Calculated properties

Within vdW-DF2, ZrZnCoAl in F-43m is found to have a formation energy of -0.36 eV per atom.
Ca3Nb2O8 in R-3m was studied in hybrid DFT (HSE06), where its formation energy equals -2.94 eV per atom.
Au2InGaTe4 in I-42m was studied in DFT-PBEsol, where its formation energy equals -0.16 eV per atom.
PbSi3Ge8 in P1 was studied in DFT (LDA) (remark: doubtful: it includes the strain energy of another functional's geometry), where its formation energy equals 0.08 eV per atom.